Calculated properties

Calculations on AgSn2Se4 (I-4) with r2SCAN+rVV10 yield an Ag 4d PDOS per atom integrated over occupied states of 9.8, a centre of gravity of the occupied Ag 4d states with respect to the Fermi energy of -4.16 eV, a Sn 5s PDOS per atom integrated over occupied states of 1.5, a centre of gravity of the occupied Sn 5s states with respect to the Fermi energy of -7.95 eV, a Sn 5p PDOS per atom integrated over occupied states of 2.0 and a Se 4p PDOS per atom integrated over occupied states of 4.5.
Calculations on TlZnCe (P6<sub>3</sub>/mmc) with r²SCAN yield a Ce 5d PDOS per atom integrated over occupied states of 2.3, a centre of gravity of the occupied Ce 5d states with respect to the Fermi energy of -1.93 eV, a Ce 4f PDOS per atom integrated over occupied states of 1.2, a centre of gravity of the occupied Ce 4f states with respect to the Fermi energy of -0.44 eV, a Zn 3d PDOS per atom integrated over occupied states of 9.9 and a centre of gravity of the occupied Zn 3d states with respect to the Fermi energy of -7.35 eV.
With r²SCAN, we obtain for Ir<sub>3</sub>RuY<sub>2</sub>Ge<sub>4</sub> (P-4m2) an Y 4d PDOS per atom integrated over occupied states of 1.9, a centre of gravity of the occupied Y 4d states with respect to the Fermi energy of -2.77 eV, a Ru 4d PDOS per atom integrated over occupied states of 7.5, a centre of gravity of the occupied Ru 4d states with respect to the Fermi energy of -2.25 eV, an Ir 5d PDOS per atom integrated over occupied states of 8.1 and a centre of gravity of the occupied Ir 5d states with respect to the Fermi energy of -3.14 eV.
Calculations on Mg30CoSnO32 (P4/mmm) with r2SCAN+U yield a Co 3d PDOS per atom integrated over occupied states of 7.2, a centre of gravity of the occupied Co 3d states with respect to the top of the valence band of -4.55 eV, a Sn 5s PDOS per atom integrated over occupied states of 1.7, a centre of gravity of the occupied Sn 5s states with respect to the top of the valence band of -4.84 eV, a Sn 5p PDOS per atom integrated over occupied states of 1.1 and a centre of gravity of the occupied Sn 5p states with respect to the top of the valence band of -6.83 eV.
With r²SCAN, we obtain for MgSr<sub>2</sub>SbO<sub>6</sub> (R-3) a Sb 5s PDOS per atom integrated over occupied states of 0.6, a centre of gravity of the occupied Sb 5s states with respect to the Fermi energy of -7.37 eV, a Sb 5p PDOS per atom integrated over occupied states of 1.0, a centre of gravity of the occupied Sb 5p states with respect to the Fermi energy of -4.20 eV, an O 2p PDOS per atom integrated over occupied states of 5.2 and a centre of gravity of the occupied O 2p states with respect to the Fermi energy of -1.83 eV.
With r²SCAN, we obtain for Pd<sub>8</sub>Cr<sub>2</sub>Ge (Immm) a Ge 4p PDOS per atom integrated over occupied states of 2.6 and a centre of gravity of the occupied Ge 4p states with respect to the Fermi energy of -4.35 eV.
Calculations on C<sub>22</sub>H<sub>30</sub>MgN<sub>4</sub>O<sub>12</sub> (P-1) with r2SCAN+rVV10 yield an O 2p PDOS per atom integrated over occupied states of 4.9 and a centre of gravity of the occupied O 2p states with respect to the top of the valence band of -3.54 eV.
Calculations on W<sub>2</sub>AgYO<sub>8</sub> (C2/m) with r²SCAN yield an Ag 4d PDOS per atom integrated over occupied states of 9.9, a centre of gravity of the occupied Ag 4d states with respect to the top of the valence band of -1.10 eV, an Y 4d PDOS per atom integrated over occupied states of 1.1, a centre of gravity of the occupied Y 4d states with respect to the top of the valence band of -3.71 eV, a W 5d PDOS per atom integrated over occupied states of 3.1 and a centre of gravity of the occupied W 5d states with respect to the top of the valence band of -4.63 eV.
With r²SCAN, we obtain for In<sub>2</sub>CoLa<sub>8</sub> (C2/m) a La 5d PDOS per atom integrated over occupied states of 2.3, a centre of gravity of the occupied La 5d states with respect to the Fermi energy of -1.29 eV, a La 4f PDOS per atom integrated over occupied states of 0.2, a centre of gravity of the occupied La 4f states with respect to the Fermi energy of -0.97 eV, a Co 3d PDOS per atom integrated over occupied states of 7.8 and a centre of gravity of the occupied Co 3d states with respect to the Fermi energy of -1.82 eV.
With r²SCAN, we obtain for Sr2AlSn (P21/m) an Al 3p PDOS per atom integrated over occupied states of 2.8, a centre of gravity of the occupied Al 3p states with respect to the Fermi energy of -1.32 eV, a Sn 5s PDOS per atom integrated over occupied states of 1.5, a centre of gravity of the occupied Sn 5s states with respect to the Fermi energy of -7.12 eV, a Sn 5p PDOS per atom integrated over occupied states of 3.7 and a centre of gravity of the occupied Sn 5p states with respect to the Fermi energy of -1.74 eV.
Calculations on Al<sub>3</sub>AuNiCoZr<sub>3</sub> (P-6) with r²SCAN yield a Zr 4d PDOS per atom integrated over occupied states of 3.1, a centre of gravity of the occupied Zr 4d states with respect to the Fermi energy of -2.42 eV, a Co 3d PDOS per atom integrated over occupied states of 7.9, a centre of gravity of the occupied Co 3d states with respect to the Fermi energy of -2.14 eV, a Ni 3d PDOS per atom integrated over occupied states of 8.9 and a centre of gravity of the occupied Ni 3d states with respect to the Fermi energy of -2.44 eV.
Calculations on PtNi<sub>4</sub>Ca<sub>2</sub>As<sub>3</sub> (P-4m2) with r²SCAN yield an As 4p PDOS per atom integrated over occupied states of 4.1 and a centre of gravity of the occupied As 4p states with respect to the Fermi energy of -4.24 eV.
With r2SCAN+U, we obtain for PuCrRbO<sub>6</sub> (P2<sub>1</sub>) a Pu 5f PDOS per atom integrated over occupied states of 5.0, a centre of gravity of the occupied Pu 5f states with respect to the top of the valence band of -0.99 eV, an O 2p PDOS per atom integrated over occupied states of 4.5 and a centre of gravity of the occupied O 2p states with respect to the top of the valence band of -3.09 eV.
With r²SCAN, we obtain for Pt<sub>8</sub>MoV<sub>2</sub> (C2/m) a V 3d PDOS per atom integrated over occupied states of 3.8, a centre of gravity of the occupied V 3d states with respect to the Fermi energy of -2.21 eV, a Mo 4d PDOS per atom integrated over occupied states of 5.1, a centre of gravity of the occupied Mo 4d states with respect to the Fermi energy of -3.37 eV, a Pt 5d PDOS per atom integrated over occupied states of 8.9 and a centre of gravity of the occupied Pt 5d states with respect to the Fermi energy of -3.91 eV.
Calculations on Al<sub>4</sub>Y<sub>3</sub>Si<sub>6</sub> (P-3m1) with r²SCAN yield an Y 4d PDOS per atom integrated over occupied states of 2.2, a centre of gravity of the occupied Y 4d states with respect to the Fermi energy of -2.95 eV, an Al 3p PDOS per atom integrated over occupied states of 1.9, a centre of gravity of the occupied Al 3p states with respect to the Fermi energy of -5.14 eV, a Si 3p PDOS per atom integrated over occupied states of 3.1 and a centre of gravity of the occupied Si 3p states with respect to the Fermi energy of -3.74 eV.
Calculations on Pt<sub>5</sub>RhHf<sub>2</sub> (Pbam) with r²SCAN yield a Hf 5d PDOS per atom integrated over occupied states of 2.9, a centre of gravity of the occupied Hf 5d states with respect to the Fermi energy of -3.77 eV, a Rh 4d PDOS per atom integrated over occupied states of 8.3, a centre of gravity of the occupied Rh 4d states with respect to the Fermi energy of -2.57 eV, a Pt 5d PDOS per atom integrated over occupied states of 8.9 and a centre of gravity of the occupied Pt 5d states with respect to the Fermi energy of -3.74 eV.